r²SCAN run on low-density amorphous structure of InGaZnO4 at 5.53 grams per cubic centimetre, O atom (bonded to 2 In and 2 Zn; 2.98 Å from the defect) at interstitial H (charge -1; as H on metal; nearest metals Zn at 1.7 Å, Zn at 1.9 Å, Zn at 2.1 Å, Ga at 2.7 Å and Zn at 2.7 Å) (remark: not checked against measurements; a learned potential made the glass; usually not the lowest form at this charge; without the cell's charged background, about 0.2 eV higher per unit of positive charge; with the core hole its sign may differ) finished: initial-state O 1s core-level shift (CLS) from the mean O binding energy in the defect-free film = -0.27 eV, initial-state O 1s core-level binding energy shift relative to the same atom in the defect-free structure = -0.22 eV
r2SCAN+rVV10 run on α-cristobalite SiO2(101) with 4.9 single silanols per nm², loss peak (mostly the O-H stretch of weakly hydrogen-bonded OH bonded to Si; the lower in wavenumber of 2 such) in the infrared difference spectrum (after less before, reacting groups only, field normal to the surface, 20 cm-1 line width) of the step Hf-O-H* + ZrCl4 → Hf-O-ZrCl3* + HCl (earlier: HfCl4 binds at O-H and loses Cl as HCl, then H2O replaces the grafted group's Cl with OH, releasing HCl (three times)), 1.6 nm² cell (remark: such values missed their lab check in r2SCAN+rVV10; the product may have lower forms) finished: harmonic wavenumber = 3671 cm^-1